Calculations on Mn on Ga's site in wurtzite GaN (space group P63mc) (charge +1, spin 3/2, about Cs symmetry, nucleus: Ga with 4 N at 1.93 to 2.00 Å, 3.2 Å from the atom with the most spin, mean of 2 alike) with PBEsol on HSE06 geometries (remark: the isotropic part lacks core polarization) yield an A_iso(⁶⁹Ga) of 25.3 MHz and an anisotropic part (A∥ − a_iso)/2 of the ⁶⁹Ga hyperfine interaction of 2.03 MHz.